DFT results

| crystal | symmetry | functional | result | expt. |
|---|---|---|---|---|
| tetragonal ScBi$_{2}$O$_{4}$Br | P4/mmm | HSE | calculated smallest direct gap 2.92 eV | - |
| orthorhombic CdHgAsBr | Pmma | HSE | calculated smallest direct gap 1.99 eV | - |
| antiperovskite PbCa$_{3}$O | Pm$\bar{3}$m | r²SCAN | calculated smallest direct gap 0.19 eV | - |
| tetragonal CsAuI3 | I4/mmm | HSE | calculated smallest direct gap 1.08 eV | band gap 1.31 eV |
| rhombohedral CaTlI$_{3}$ | R$\bar{3}$ | HSE | calculated smallest direct gap 4.13 eV; calculated fundamental gap including spin–orbit effects 3.72 eV | - |
| orthorhombic MoTl$_{2}$O$_{4}$ | P2$_{1}$2$_{1}$2$_{1}$ | HSE | calculated smallest direct gap 4.09 eV; calculated fundamental gap including spin–orbit effects 3.89 eV | - |
| KNaB2C2N2H6 | P-3m1 | HSE | calculated smallest direct gap 7.20 eV; density 1.21 g/cm^3 | - |
| elpasolite-type K2NaGaF6 | Fm-3m | HSE | calculated smallest direct gap 8.71 eV | - |
| trigonal MgKHF$_{2}$ | P$\bar{3}$m1 | HSE | calculated smallest direct gap 6.42 eV | - |
| triclinic Zr$_{3}$Y$_{2}$O$_{9}$ | P1 | r²SCAN | calculated smallest direct gap 4.44 eV | - |
| orthorhombic IrSbS | Pca2$_{1}$ | HSE | calculated smallest direct gap 2.31 eV | - |
| KGe5As5P2 | Pmc21 | HSE | calculated smallest direct gap 1.91 eV | - |